Calculated properties

Q: What does r²SCAN give for polar o-ZrO$_2$ with 3.12% of the cations replaced by Sr and 1.56% of the O sites left vacant as compensation (polar-phase (111) in-plane lattice, ε$_∥$ = -3%, this phase in its lowest-energy epitaxial orientation, single quasirandom Zr$_{31}$SrO$_{63}$ supercell) (remark: not checked against measurements)?
A: The shortest edge of the pseudocubic cell is 5.040 Å, the middle edge of the pseudocubic cell is 5.064 Å and the longest edge of the pseudocubic cell is 5.230 Å.

Q: What does B2GP-PLYP-D3(BJ)//ωB97X-D3(BJ) give for the gas-phase dissociation ZrCl3(SMe) → ZrCl2(SMe) + Cl (remark: not checked against measurements)?
A: The bond dissociation energy at 0 K is 5.07 eV.

Task: estimate the ωB97M-V without VV10//ωB97X-D3(BJ) result for gaseous AlCl3(PMe3) (name: trichloro(trimethylphosphine)aluminium) (remark: not checked against measurements).
Answer: mean static electronic polarizability 18.9 Å³

Task: estimate the PBE0-D3(BJ) result for gaseous SbH2I.
Answer: dipole moment 1.97 D, HOMO energy -7.19 eV, calculated HOMO-LUMO gap 5.08 eV, zero-point energy 36.5 kJ/mol, standard entropy at 298 K 299 J/(mol K) and harmonic wavenumber of the strongest infrared band 1958 cm-1

Task: estimate the scalar-relativistic ωB97M-V result for the Sc + Cs system (two neutral atoms in free space) (lowest state found, referenced to the free atoms) (remark: not checked against measurements).
Answer: interaction energy (2 Å apart) 5.874 eV, interaction energy (2.2 Å apart) 2.907 eV, interaction energy (2.4 Å apart) 1.449 eV, interaction energy (2.6 Å apart) 0.726 eV, interaction energy (2.8 Å apart) 0.346 eV and interaction energy (3 Å apart) 0.140 eV

Task: estimate the ωB97X-D3(BJ) result for gaseous Ta(tBu)Cl4 (name: (tert-butyl)tetrachlorotantalum).
Answer: largest Cl-Ta-Cl angle 166 degrees

Q: What does CCSD(T)//ωB97X-D3(BJ) give for the gas-phase ligand-exchange reaction SiCl(CH$_3$)$_3$ + BH$_3$ → SiHCl(CH$_3$)$_2$ + BH$_2$CH$_3$ (remark: not checked against measurements)?
A: The reaction enthalpy at 298 K is -0.9 kJ/mol.

Q: What does HSE06 ΔSCF on r2SCAN+rVV10 geometries give for a C atom (in C4H11OSi; bonded to 3 H and Si; one of 2 alike) of the adsorbed product of the step O-H* + SiMe3(OEt) → O-SiMe2(OEt)* + CH4 on SiO$_2$(101) (α-cristobalite, single SiOH: 4.9 nm⁻²) (coverage 0.61 × 10¹⁴ cm⁻²) (remark: not checked against measurements; the product may have lower forms)?
A: The core-level C 1s binding-energy shift (relative to C bonded to 3 H and Si in gaseous SiMe3(OEt)) is 0.33 eV.

Q: What does B3LYP-D4/C-PCM give for the first intermediate in the aqueous oxidation of the Ge-Si bond of GeH(SiH3)F-SiH3 (a cluster model of SiGe) by H2O2 (3 further explicit waters, etchant at 1 mol/L, multistep oxidation; at this point: with the bond whole)?
A: The Ge-Si distance (bond to the leaving group) is 2.670 Å.

Q: What does PBE0-D3(BJ)//ωB97X-D3(BJ) give for the gas-phase dissociative ionization e⁻ + Ta(allyl)Cl4 → Ta(allyl)Cl3⁺ + Cl + 2 e⁻ (remark: not checked against measurements)?
A: The thermochemical threshold energy at 0 K is 10.27 eV.

Task: estimate the transition-state theory on r2SCAN+rVV10 result for pinacolborane adsorbed on clean Ru(0001) surface (supercell area of 1.01 nm²).
Answer: Arrhenius activation energy of molecular desorption (250 °C) 0.62 eV, log10 of the prefactor of molecular desorption in s⁻¹ (250 °C) 16.0, log10 of the rate constant of molecular desorption in s⁻¹ (150 °C) 8.5, log10 of the rate constant of molecular desorption in s⁻¹ (250 °C) 10.0, log10 of the rate constant of molecular desorption in s⁻¹ (350 °C) 10.9 and log10 of the rate constant of molecular desorption in s⁻¹ (450 °C) 11.6

Task: estimate the r²SCAN result for an O atom (bonded to 2 In, 1 Ga and 1 Zn; 3.79 Å from the defect) at interstitial H (charge -1; as a hydroxyl; nearest metals Ga at 2.4 Å, In at 2.5 Å, In at 2.8 Å, In at 3.2 Å and Zn at 3.3 Å) in InGaZnO$_4$ quenched into the amorphous state at 3 K ps⁻¹ (remark: such values missed their lab check; a learned potential made the glass; it may ionize in a larger cell; metals trap two of the electrons, and in HSE06 such forms are almost never as stable as charge +1; includes a lasting rearrangement of the glass).
Answer: quadrupole coupling C_Q of ¹⁷O -3.47 MHz and field-gradient asymmetry η 0.57

Task: estimate the r2SCAN+rVV10 result for polar o-HfO$_2$ with 6.25% of the cations replaced by Y and 1.56% of the O sites left vacant as compensation (fully relaxed, single Hf$_{30}$Y$_2$O$_{63}$ SQS) (remark: not checked against measurements).
Answer: calculated band gap (counting any defect levels) 3.82 eV

Q: What does r²SCAN give for a zinc substitutional on hafnium in HfSiO$_4$ (I4$_1$/amd) (charge state -2)?
A: The Bader charge of O (mean over 4 atoms 2.1 Å from the defect's centre) is -1.49 e, the Bader charge of O (mean over 4 atoms 2.4 Å from the defect's centre) is -1.49 e, the Bader charge of Si (mean over 2 atoms 3.0 Å from the defect's centre) is 3.22 e, the Bader charge of Hf (mean over 4 atoms 3.5 Å from the defect's centre) is 2.73 e and the Bader charge of Si (one atom 3.6 Å from the defect's centre) is 3.20 e.

Task: estimate the harmonic transition-state theory on RPBE//rev-vdW-DF2 result for MoO* dissociation to Mo* and O* on Mo(110) at a preadsorbed C coverage of 7.1 nm⁻² (A = 1.12 nm²) (remark: the surface itself rearranges; the layer rearranges into a lower form than its reference; the layer has a lower arrangement that the search missed; the layer rearranges into a higher form than its reference, and a lower one may exist; the search may have missed a lower arrangement of the layer; may include a further rebuilding of the surface; only an estimate, as no saddle converged).
Answer: log10 of the backward rate constant in s⁻¹ (300 °C, per site at unit coverages) 3.9

Task: estimate the LAK on r2SCAN geometries result for an In atom (bonded to 5 O at 2.07 to 2.31 Å) in amorphous In-Ga-Zn-O (In:Ga:Zn = 2:1:1) (quenched sample no. 1, free of defects) (remark: such values missed their lab check, which had only other elements; a learned potential made the glass).
Answer: quadrupole coupling C_Q of ¹¹⁵In -246 MHz